hexagonal RuReB4 (P-6m2), neutral vacant boron site (Va_B) (site 1 of 2), 24-atom cell, from the pure elements by r2SCAN → defect formation energy 2.37 eV
α-Ga4GeO8, neutral vacant oxygen site (Va_O) (next to 1 Ga and 2 Ge), 26-atom cell, from the pure elements by PBEsol → defect formation energy 4.28 eV
trigonal diplatinum silicide (P31m), neutral platinum-on-silicon antisite (Pt_Si) (site 2 of 2), 27-atom cell, Si-rich by SCAN (remark: doubtful: it includes the strain energy of another functional's geometry) → defect formation energy 4.70 eV
CsAg2I3 (Cmcm), neutral I-on-Ag antisite, 24-atom cell, from the pure elements by MACE-MPA-0 (machine-learned potential) → defect formation energy 0.30 eV
Sn3GeSi2 (P3m1), neutral O interstitial, 24-atom cell, from the pure elements by PBE+D3 (remark: doubtful: it includes the strain energy of another functional's geometry) → defect formation energy -2.21 eV
zinc blende ZnS (F-43m), neutral vacant zinc site (Va_Zn), 32-atom cell, S-rich by LDA → defect formation energy 2.29 eV
hexagonal strontium digallide (P6/mmm), neutral vacant gallium site (Va_Ga), 24-atom cell, Sr-rich by PBEsol → defect formation energy 0.81 eV
MgZn3S4 (P3m1), neutral Zn vacancy (site 1 of 3), 32-atom cell, from the pure elements by MACE-MPA-0 (machine-learned potential) → defect formation energy 3.78 eV
TaC (I4/mmm), neutral O interstitial, under -2% of biaxial strain in the (001) plane, 32-atom cell, from the pure elements by PBE → defect formation energy 2.87 eV
trigonal CdPb2S2Se (P3m1), neutral vacant sulfur site (Va_S) (next to 3 Cd and 3 Pb), 24-atom cell, from the pure elements by PET-MAD-S 1.6 (machine-learned potential) → defect formation energy 2.88 eV
trigonal Mo2W2SSe7 (P3m1), neutral sulfur self-interstitial (S_i), 36-atom cell, from the pure elements by LDA (remark: doubtful: it includes the strain energy of another functional's geometry) → defect formation energy 1.07 eV
orthorhombic tungsten monophosphide, neutral vacant phosphorus site (Va_P), 32-atom cell, P-rich by PET-OMAD-S (machine-learned potential) → defect formation energy 3.34 eV
rhombohedral TiWZr3C5 (R3m), neutral vacant carbon site (Va_C) (site 5 of 5), 30-atom cell, from the pure elements by r2SCAN (remark: doubtful: the cells may differ in a second way, such as a distortion that only some of them made, so their differences needn't come from the stated change) → defect formation energy -0.22 eV
Mo3WS8 (Imm2), neutral Mo interstitial, 24-atom cell, from the pure elements by r2SCAN+D3(BJ) (remark: doubtful: the cells may differ in a second way, such as a distortion that only some of them made, so their differences needn't come from the stated change) → defect formation energy 2.37 eV
ZrNbN2 (Pmma), neutral C interstitial, 32-atom cell, from the pure elements by PBE (remark: doubtful: it includes the strain energy of another functional's geometry) → defect formation energy 5.26 eV
Y2Ru3Ni (R-3m), neutral H interstitial, 24-atom cell, from the pure elements by PBE (remark: doubtful: it includes the strain energy of another functional's geometry) → defect formation energy 0.33 eV
monoclinic Cu3KS2 (C2/m), neutral sulfur-on-copper antisite (S_Cu) (10-fold site), 36-atom cell, from the pure elements by MACE-MPA-0 (machine-learned potential) → defect formation energy 0.92 eV
Mg5Hg3 (P63/mcm), neutral Mg vacancy (5-fold site), 32-atom cell, Mg-rich by PBE → defect formation energy 1.00 eV
tetragonal ordered ZrIn1.5Al1.5 (P-4m2), neutral aluminum-on-indium antisite (Al_In) (next to 4 Al, 4 In and 4 Zr), 32-atom cell, from the pure elements by PBE → defect formation energy -0.38 eV
tetragonal InAlZnSe4 (I-4), neutral aluminum-on-indium antisite (Al_In), 35-atom cell, from the pure elements by r2SCAN → defect formation energy -0.77 eV
Hf2TiCN2 (Imm2), neutral Ti-on-Hf antisite (site 2 of 2), 30-atom cell, from the pure elements by PET-MAD-S 1.6 (machine-learned potential) → defect formation energy 0.05 eV
orthorhombic SnGeSi2O8 (Imm2), neutral interstitial hydrogen (H_i), 36-atom cell, from the pure elements by PBE (remark: doubtful: it includes the strain energy of another functional's geometry) → defect formation energy 1.99 eV
trigonal Zn2MgS3 (P3m1), neutral sulfur self-interstitial (S_i), 24-atom cell, from the pure elements by PBEsol+D3(BJ) (remark: doubtful: it includes the strain energy of another functional's geometry) → defect formation energy 1.28 eV
monoclinic Zn2Cd2S3Se (Pm), neutral selenium self-interstitial (Se_i), 32-atom cell, from the pure elements by AM05 (remark: doubtful: it includes the strain energy of another functional's geometry) → defect formation energy 1.48 eV
rhombohedral graphite (carbon), neutral interstitial hydrogen (H_i), under -0.75% of biaxial strain in the (0001) plane, 32-atom cell, from the pure elements by rev-vdW-DF2 → defect formation energy 1.58 eV
rhombohedral ordered In0.5Ga0.5P (R-3m), neutral vacant phosphorus site (Va_P), 28-atom cell, from the pure elements by PBEsol → defect formation energy -0.20 eV
NaMnO2 (P-1), neutral Na vacancy, 24-atom cell, from the pure elements by PBEsol → defect formation energy 1.64 eV
orthorhombic ordered Ge1.5Si1.5N4 (Imm2), neutral vacant germanium site (Va_Ge) (4-fold site), 28-atom cell, from the pure elements by LAK (remark: doubtful: it includes the strain energy of another functional's geometry) → defect formation energy 7.60 eV
triclinic Bi3Sb3Se4Te5 (P1), neutral selenium self-interstitial (Se_i), 30-atom cell, from the pure elements by r2SCAN+D3(BJ) → defect formation energy 0.73 eV
trigonal PdK2C2 (P-3m1), neutral carbon self-interstitial (C_i), 30-atom cell, from the pure elements by r2SCAN+rVV10 (remark: doubtful) → defect formation energy 3.32 eV
orthorhombic ordered Ge0.25Si0.75O2 (Cmmm), neutral vacant oxygen site (Va_O) (site 1 of 3), 24-atom cell, from the pure elements by MACE-MPA-0 (machine-learned potential) → defect formation energy 6.99 eV
tetragonal Tl2Au (I4/mcm), neutral interstitial carbon (C_i), 24-atom cell, Tl-rich by PBEsol → defect formation energy 3.75 eV